Simulation summary

compound	space group	method	remark	volume [Å³/atom]
MnNiO6Ti2	R3	DFT (PBE)	not the ground state	10.6